Computed values

When AgHgF3 in R3c, No. 161 is calculated with r2SCAN meta-GGA, the ⟨q_Bader⟩(Ag) is 0.81 e, the ⟨q_Bader⟩(Hg) is 1.28 e and the ⟨q_Bader⟩(F) is -0.70 e.
We ran r2SCAN+rVV10 on CsAlThSe4 in P21/m, No. 11 and found that its ⟨q_Bader⟩(Cs) is 0.82 e, its ⟨q_Bader⟩(Al) is 2.23 e, its ⟨q_Bader⟩(Th) is 2.27 e and its ⟨q_Bader⟩(Se) is -1.33 e.
We ran r2SCAN meta-GGA on YNi2Si3 in I4/mmm, No. 139 and found that its ⟨q_Bader⟩(Y) is 1.72 e, its ⟨q_Bader⟩(Ni) is -0.82 e and its ⟨q_Bader⟩(Si) is -0.03 e.
We ran r2SCAN meta-GGA on La2Pd3PtGa4 in P-4m2, No. 115 and found that its ⟨q_Bader⟩(La) is 1.62 e, its ⟨q_Bader⟩(Pd) is -0.96 e, its ⟨q_Bader⟩(Pt) is -1.19 e and its ⟨q_Bader⟩(Ga) is 0.20 e.
When Mg5Pd6Sb in Cmmm, No. 65 is calculated with r2SCAN meta-GGA, the ⟨q_Bader⟩(Mg) is 1.59 e, the ⟨q_Bader⟩(Pd) is -1.34 e and the ⟨q_Bader⟩(Sb) is 0.10 e.
When Ti2NbRu in P4/mmm, No. 123 is calculated with r2SCAN meta-GGA, the ⟨q_Bader⟩(Ti) is 1.15 e, the ⟨q_Bader⟩(Nb) is -0.63 e and the ⟨q_Bader⟩(Ru) is -1.68 e.
We ran r2SCAN meta-GGA on Ca2AgTaO6 in P21/m, No. 11 and found that its ⟨q_Bader⟩(Ag) is 1.17 e, its ⟨q_Bader⟩(Ca) is 1.61 e, its ⟨q_Bader⟩(Ta) is 2.99 e and its ⟨q_Bader⟩(O) is -1.23 e.
We ran r2SCAN meta-GGA on CaMgNi3B in P6/mmm, No. 191 and found that its ⟨q_Bader⟩(Ca) is 1.32 e, its ⟨q_Bader⟩(Mg) is 1.44 e, its ⟨q_Bader⟩(Ni) is -0.81 e and its ⟨q_Bader⟩(B) is -0.33 e.
When Ti4AlCO2 in P63/mmc, No. 194 is calculated with r2SCAN meta-GGA, the ⟨q_Bader⟩(Ti) is 1.44 e, the ⟨q_Bader⟩(Al) is -0.83 e, the ⟨q_Bader⟩(C) is -2.00 e and the ⟨q_Bader⟩(O) is -1.46 e.
When LaCuAu4In2 in R-3m, No. 166 is calculated with r2SCAN meta-GGA, the ⟨q_Bader⟩(La) is 1.70 e, the ⟨q_Bader⟩(Cu) is 0.31 e, the ⟨q_Bader⟩(Au) is -0.83 e and the ⟨q_Bader⟩(In) is 0.65 e.
We ran r2SCAN meta-GGA on Fr5IrO6 in C2/m, No. 12 and found that its ⟨q_Bader⟩(Fr) is 0.85 e, its ⟨q_Bader⟩(Ir) is 2.36 e and its ⟨q_Bader⟩(O) is -1.10 e.
We ran r2SCAN+rVV10 on Y6PTe3Se2 in C2/m, No. 12 and found that its ⟨q_Bader⟩(Y) is 1.67 e, its ⟨q_Bader⟩(P) is -2.38 e, its ⟨q_Bader⟩(Te) is -1.45 e and its ⟨q_Bader⟩(Se) is -1.65 e.
We ran r2SCAN+rVV10 on Li2PdCl5 in Cmcm, No. 63 and found that its ⟨q_Bader⟩(Li) is 0.91 e, its ⟨q_Bader⟩(Pd) is 0.91 e and its ⟨q_Bader⟩(Cl) is -0.55 e.
When MgAg8Al2 in C2/m, No. 12 is calculated with r2SCAN meta-GGA, the ⟨q_Bader⟩(Mg) is 1.57 e, the ⟨q_Bader⟩(Ag) is -0.46 e and the ⟨q_Bader⟩(Al) is 1.04 e.
When AgC3O5N5 in P21/c, No. 14 is calculated with r2SCAN meta-GGA, the ⟨q_Bader⟩(Ag) is 0.81 e, the ⟨q_Bader⟩(C) is 0.88 e, the ⟨q_Bader⟩(O) is -0.48 e and the ⟨q_Bader⟩(N) is -0.21 e.
We ran r2SCAN meta-GGA on Ba2Ir2Ga2B in C2/m, No. 12 and found that its ⟨q_Bader⟩(Ba) is 1.29 e, its ⟨q_Bader⟩(Ir) is -1.38 e, its ⟨q_Bader⟩(Ga) is -0.05 e and its ⟨q_Bader⟩(B) is 0.26 e.
We ran r2SCAN meta-GGA on CaPd4Zn2Al in R-3m and found that its ⟨q_Bader⟩(Ca) is 1.40 e, its ⟨q_Bader⟩(Pd) is -0.97 e, its ⟨q_Bader⟩(Zn) is 0.29 e and its ⟨q_Bader⟩(Al) is 1.90 e.
We ran r2SCAN+rVV10 on Ba2Sc2Si2O in I4/mmm, No. 139 and found that its ⟨q_Bader⟩(Ba) is 1.16 e, its ⟨q_Bader⟩(Sc) is 1.63 e, its ⟨q_Bader⟩(Si) is -2.05 e and its ⟨q_Bader⟩(O) is -1.48 e.
When Ba4CaZr5O15 in P4/mmm, No. 123 is calculated with r2SCAN meta-GGA, the ⟨q_Bader⟩(Ba) is 1.58 e, the ⟨q_Bader⟩(Ca) is 1.67 e, the ⟨q_Bader⟩(Zr) is 2.65 e and the ⟨q_Bader⟩(O) is -1.41 e.
We ran r2SCAN meta-GGA on WPd4 in R-3m, No. 166 and found that its ⟨q_Bader⟩(W) is 0.59 e and its ⟨q_Bader⟩(Pd) is -0.15 e.
We ran r2SCAN meta-GGA on dolomite (calcium magnesium carbonate) and found that its ⟨q_Bader⟩(Ca) is 1.67 e, its ⟨q_Bader⟩(Mg) is 1.78 e, its ⟨q_Bader⟩(C) is 2.38 e and its ⟨q_Bader⟩(O) is -1.37 e.
We ran r2SCAN+rVV10 on K2Tl2Se2S in C2/m, No. 12 and found that its ⟨q_Bader⟩(K) is 0.82 e, its ⟨q_Bader⟩(Tl) is 0.56 e, its ⟨q_Bader⟩(Se) is -0.92 e and its ⟨q_Bader⟩(S) is -0.92 e.
When C12HNF10 in C2, No. 5 is calculated with r2SCAN+rVV10, the ⟨q_Bader⟩(C) is 0.62 e, the ⟨q_Bader⟩(H) is 0.47 e, the ⟨q_Bader⟩(N) is -1.28 e and the ⟨q_Bader⟩(F) is -0.66 e.
When Ca2Pt9Al16 in Immm, No. 71 is calculated with r2SCAN meta-GGA, the ⟨q_Bader⟩(Ca) is 1.43 e, the ⟨q_Bader⟩(Pt) is -3.70 e and the ⟨q_Bader⟩(Al) is 1.90 e.